DFT results

Within LDA, the (100) surface plane of tetragonal YTiIr<sub>2</sub>Al [I-4m2, #119] (thickness t = 6.0 Å) is found to have a density of states within about 0.2 eV of the Fermi level of 0.576 states/eV per atom.

The (101) surface of Co5Pt4Ni4 [I4/m] (10.2 Å film) was studied in PBEsol, where its density of states within about 0.2 eV of the Fermi level equals 1.272 states/eV per atom, its spin polarisation near the Fermi level equals -69.27 % and its largest spin moment on one atom equals 2.005 μB.

A (110) film of ZrAu<sub>2</sub> (approx. thickness 10 Å, Pd instead of the outermost Au) was studied in r2SCAN, where its density of states within about 0.2 eV of the Fermi level equals 0.503 states/eV per atom.

Within HSE12, the (110) surface plane of cubic MgRuNiAl [F-43m, #216] (thickness t = 12.6 Å) (remark: doubtful) is found to have a density of states within about 0.2 eV of the Fermi level of 0.307 states/eV per atom.

CaRhGeSi2 [I4mm] was studied in SCAN+rVV10, where its density of states within about 0.2 eV of the Fermi level equals 0.377 states/eV per atom.

The (11-20) surface plane of trigonal Y<sub>3</sub>Zn<sub>2</sub>Ga [P-3m1, #164] (thickness t = 10.0 Å) was studied in r2SCAN, where its density of states within about 0.2 eV of the Fermi level equals 0.942 states/eV per atom.

Within optB88-vdW, the (110) surface plane of tetragonal LaSc<sub>5</sub>Rh<sub>4</sub> [P4/mmm, #123] (thickness t = 9.1 Å) is found to have a density of states within about 0.2 eV of the Fermi level of 0.854 states/eV per atom.

A (001) film of CsF<sub>2</sub> (approx. thickness 11 Å, Br instead of the outermost F) was studied in HSE06 (remark: doubtful: the average over energy may be far from the value at the Fermi level itself, and can even change the other way), where its density of states within about 0.2 eV of the Fermi level equals 1.083 states/eV per atom.